rutile titanium dioxide, substitutional Cu impurity at the Ti site, charge -2, spin 1/2, about C2h symmetry, nucleus: Ti with 6 O at 1.85 to 2.12 Å, 3.44 Å from the atom with the most spin, mean of 2 alike / HSE06 (remark: hardly checked against measurements for such a metal) / smallest-magnitude principal value of the ⁴⁷Ti hyperfine tensor -0.26 MHz / ⁴⁷Ti principal hyperfine coupling constant (intermediate in magnitude) -0.77 MHz / ⁴⁷Ti principal hyperfine coupling constant (largest in magnitude) -1.36 MHz / core contribution to A$_{iso}$(⁴⁷Ti) 0.46 MHz